Calculated properties

1. Ba-Zn-Hg-Ga compound BaZnHgGa$_{2}$ (Imm2): PBEsol (remark: without LO-TO splitting) maximum zone-center phonon frequency (no LO-TO splitting) 179 cm-1
2. Mg$_{3}$GeS$_{2}$Se$_{2}$ (Cmmm): HSE06 onset energy of strong light absorption (abs. coeff. 10/μm) 2.883 eV, reflectance at 589 nm 26.73 %, refractive index at 589 nm 3.141, imaginary part of the refractive index at 589 nm 0.000, refractive index at 193 nm 2.323, imaginary part of the refractive index at 193 nm 1.898
3. Ga6AlN3As4 (Imm2): HSE06 calculated minimum direct band gap 0.405 eV
4. lanthanum nickel nitride La$_{3}$NiN$_{3}$ (P4/mmm): HSE06 DOS within ~0.2 eV of E$_{F}$ 0.112 states/eV per atom, modulus of rigidity (Hill average) 59.35 GPa, polycrystalline Young's modulus (Hill) 154.1 GPa, elastic stiffness c11 221.6 GPa, elastic stiffness c12 73.53 GPa, elastic stiffness c13 71.31 GPa
5. Rh-Pt compound Rh$_{5}$Pt (P$\bar{6}$2m): PET-OMat-S (machine-learned potential) modulus of rigidity (Hill average) 78.55 GPa, polycrystalline Young's modulus (Hill) 213.5 GPa, elastic stiffness c11 395.0 GPa, elastic stiffness c12 180.3 GPa, elastic stiffness c13 176.1 GPa, elastic stiffness c33 413.6 GPa
6. Mg-Y-Co compound Mg$_{3}$Y$_{4}$Co$_{2}$ (P2/m), +1.5% [100] uniaxial strain: r2SCAN distance from Y to its farthest first-shell neighbor 2.892 Å, average lateral strain -0.536 %
7. magnesium cadmium zinc selenide Mg$_{3}$CdZn$_{2}$Se$_{6}$ (Cm): PBEsol E$_{form}$ -0.91 eV/atom
8. Pb$_{3}$Ge$_{5}$Se$_{2}$Te$_{6}$ (Cm), +0.5% [100] uniaxial strain: LDA calculated electronic band gap 0.42 eV
9. tungsten vanadium chromium nitride W$_{3}$VCrN$_{5}$ (R3m), at a pressure of 3 GPa: HSE06 (remark: not the ground state) total magnetic moment per atom 0.49 Bohr magnetons per atom
10. HfOSe (P4/nmm), (110) plane strained biaxially by -0.75%: DD-r²SCANH calculated electronic band gap 1.67 eV
11. Ag7Sn (Fmmm): r2SCAN mean atomic volume 18.0 Å³/atom
12. yttrium niobium oxide YNbO$_{4}$ (I4$_{1}$/amd): PBEsol minimum optical phonon frequency ω$_{min}$ at the Γ point (imaginary modes negative) 84.75 cm-1, ε$_{∞}$ (isotropic average) 4.087, directionally averaged long-wavelength refractive index 2.022, signed birefringence (n$_{ε}$ − n$_{ω}$) 0.162